First-principles data

r2SCAN meta-GGA run on Y₆Ca₂BaO₁₂ [P-6] finished: electronic permittivity = 3.92, ionic permittivity = 17.7, refractive index = 1.98, birefringence = 0.031, reflectance below the gap = 0.108, electronic polarisability = 35.9 Å³ per formula unit
r2SCAN meta-GGA run on IrBiS [P2₁3] finished: electronic permittivity = 19.4, ionic permittivity = 6.42, refractive index = 4.40, birefringence = 0.000, reflectance below the gap = 0.397, electronic polarisability = 12.1 Å³ per formula unit
HSE06 hybrid DFT run on CdBaP₂O₇ [P-1] finished: electronic permittivity = 2.82, refractive index = 1.68, birefringence = 0.020, reflectance below the gap = 0.064, electronic polarisability = 13.5 Å³ per formula unit
HSE06 hybrid DFT run on Sn₂KI₅ [I4/mcm] finished: electronic permittivity = 5.85, refractive index = 2.42, birefringence = 0.317, reflectance below the gap = 0.172, electronic polarisability = 44.5 Å³ per formula unit
HSE06 hybrid DFT run on CuSrF₄ [I4/mcm] finished: electronic permittivity = 2.23, refractive index = 1.49, birefringence = 0.021, reflectance below the gap = 0.039, electronic polarisability = 5.88 Å³ per formula unit
r2SCAN meta-GGA run on Cd₄MgO₅ [I-4] finished: electronic permittivity = 5.23, ionic permittivity = 4.66, refractive index = 2.29, birefringence = 0.014, reflectance below the gap = 0.153, electronic polarisability = 21.3 Å³ per formula unit
HSE06 hybrid DFT run on TaSrSbO₆ [P-31c] finished: electronic permittivity = 3.40, refractive index = 1.85, birefringence = 0.239, reflectance below the gap = 0.088, electronic polarisability = 13.9 Å³ per formula unit
r2SCAN and r2SCAN+rVV10 run on Cd₃Se₂S [Cc] finished: electronic permittivity = 6.17, ionic permittivity = 3.41, refractive index = 2.48, birefringence = 0.003, reflectance below the gap = 0.182, electronic polarisability = 24.7 Å³ per formula unit